Simulation summary

DFT (r2SCAN) run on a-In–Ga–Zn–O with cation ratio In:Ga:Zn = 2:1:3, O atom (bonded to 1 In and 4 Zn; to 4 Zn without the defect; 3.24 Å from the defect) at interstitial H (charge +1; as a hydroxyl; nearest metals Zn at 2.4 Å, Zn at 2.5 Å, In at 2.5 Å, Ga at 2.7 Å and In at 2.7 Å) (remark: not checked against measurements; a learned potential made the glass; includes a lasting rearrangement of the glass; without the cell's charged background, about 0.2 eV higher per unit of positive charge; with the core hole its sign may differ) finished: initial-state chemical shift of the O 1s binding energy from its mean in the defect-free film = -0.01 eV, initial-state O 1s core-level binding energy shift relative to the same atom in the defect-free structure = 0.20 eV
PBE0-D3(BJ)/SMD//B3LYP-D4 run on aqueous cleavage of the Si-O bond of SiH2(SiH3)-OH (a cluster model of silicon) by water (helped by H3PO4), 3 further explicit waters, etchant at 1 mol/L, associative path (remark: this method missed its lab check) finished: maximum Gibbs energy rise from the reactants or any minimum to a later transition state at 25 °C = 61.2 kJ/mol, log10(k_Eyring/s⁻¹) per bond at 25 °C with 1 mol/L etchant = 2.1
rev-vdW-DF2 run on the reaction NiCp2* + O* → Ni(Cp)* + cyclo[CH(O)CHCHCHCH]* on Ni(111) (remark: this method puts whole depositions too far uphill) finished: reaction energy at infinite separation of the adsorbed species = -0.73 eV
PBEsol on HSE06 geometries run on ZrSiO4 (I41/amd), N on O's site next to N on O's site, charge -1, spin 1/2, about C1 symmetry, nucleus: Zr with 2 N at 2.04 to 2.26 Å and 6 O at 2.17 to 2.38 Å, 2.26 Å from the atom with the most spin (remark: this charge is never the stable one; the isotropic part lacks core polarization) finished: axial hyperfine parameter b of ⁹¹Zr (defined by A∥ = a + 2b) = 0.57 MHz
HSE06+D3(BJ) run on a Mo vacancy near the interface of amorphous HfO2 on monolayer MoS2, 3.1 Å into the monolayer MoS2 from interface 2, at a site bonded to 6 S (remark: one site in one model; the carrier is trapped on other atoms nearby) finished: net spin polarization N↑ − N↓ in charge state 0 = 2 μB, shortest S-S distance across the vacancy in charge state 0 = 2.06 angstrom, highest Hirshfeld atomic spin density, on Mo, q = 0 = 0.57 μB
LAK on r2SCAN geometries run on amorphous In-Ga oxide (In:Ga = 2:1), H atom (neighbours Ga at 1.65 Å (which has 3 O), In at 2.11 Å (5 O); nearest O at 2.69 and 2.76 Å) at an O vacancy holding one H (charge +1; as H on metal; the missing O was bonded to 2 In and 1 Ga; nearest metals Ga at 1.9 Å, In at 2.1 Å, In at 2.7 Å, In at 3.3 Å and In at 3.5 Å) (remark: such values missed their lab check, which had only other elements; a learned potential made the glass) finished: ²H QCC (C_Q) = 0.067 MHz, EFG asymmetry parameter η = 0.17
hybrid DFT (HSE06) run on α-Al₂O₃, pair made of a germanium-for-aluminum substitution and a silicon-for-aluminum substitution (Ge_Al–Si_Al), charge -1, spin 1/2, about C3 symmetry (remark: this charge is never the stable one) finished: net unpaired spin on all aluminum atoms combined = 0.08 electrons, net unpaired spin on all germanium atoms combined = 0.56 electrons, net unpaired spin on all oxygen atoms combined = 0.36 electrons, net unpaired spin on all silicon atoms combined = 0.00 electrons
r2SCAN molecular dynamics run on gallium phosphide (GaP) (F-43m), P recoil, bonded to 4 Ga, 144-atom cell at 0 K, kicked along [0.17 -1 0.01], 48° from pointing at a bonded neighbour, on a line that passes 1.6 Å from the Ga atom 4.2 Å ahead, one trajectory after a recoil of 17.2 eV finished: PKA displacement at t = 38.73 fs = 2.97 angstrom, PKA displacement at t = 57.15 fs = 3.53 angstrom, PKA displacement at t = 88.67 fs = 4.37 angstrom, PKA displacement at t = 130.3 fs = 5.23 angstrom, PKA displacement at t = 197.57 fs = 6.22 angstrom, PKA displacement at t = 288.86 fs = 6.38 angstrom
r2SCAN+rVV10 run on parallel bilayer of Bi2Te3 sliding from AbCaB CaBcA to AbCaB AbCaB stacking, sites lettered from the bottom, anions in capitals finished: lattice constant (fixed at the monolayer value) = 4.370 angstrom
rev-vdW-DF2 run on H/TiSi(210) (Si–Ti-terminated surface), axes b < c < a, 1.0 H atoms/nm², most stable site finished: z(H) − z(top atoms of clean surface) = 0.44 angstrom, d_min(H–Si) = 1.77 angstrom, d_min(H–Ti) = 1.94 angstrom, Bader charge on H = -0.60 e
DFT (r2SCAN) run on amorphous In-Ga-Zn oxide (In:Ga:Zn = 10:1:1), O atom (bonded to 2 In, 1 Ga and 1 Zn; 2.98 Å from the defect) at an O vacancy holding one H (charge +1; as H on metal; the missing O was bonded to 3 In and 1 Ga; nearest metals Ga at 1.9 Å, In at 2.3 Å, In at 2.5 Å, In at 2.8 Å and In at 3.5 Å) (remark: not checked against measurements; a learned potential made the glass; without the cell's charged background, about 0.2 eV higher per unit of positive charge; with the core hole its sign may differ) finished: initial-state chemical shift of the O 1s binding energy from its mean in the defect-free film = 0.77 eV, initial-state O 1s core-level binding energy shift relative to the same atom in the defect-free structure = 0.10 eV
DFT (r2SCAN) run on amorphous-phase Ga₂O₃, O atom (bonded to 3 Ga; 2.63 Å from the defect) at interstitial H (charge -1; as H on metal; nearest metals Ga at 1.6 Å, Ga at 2.3 Å, Ga at 3.0 Å, Ga at 3.1 Å and Ga at 3.2 Å) (remark: not checked against measurements; a learned potential made the glass; usually not the lowest form at this charge; without the cell's charged background, about 0.2 eV higher per unit of positive charge; with the core hole its sign may differ) finished: initial-state chemical shift of the O 1s binding energy from its mean in the defect-free film = -0.13 eV, initial-state O 1s core-level binding energy shift relative to the same atom in the defect-free structure = -0.27 eV